{"compound": "ordered In0.5Ga0.5AlO3", "space_group": "Cm", "system": "-1% biaxial strain in the (001) plane", "method": "LDA", "harmonic average of the effective mass of holes over crystal directions [m_0]": 1.119, "total energy per atom referenced to zero strain [meV/atom]": 1.119, "half-trace of the in-plane stress tensor (compression negative) [GPa]": -1.713}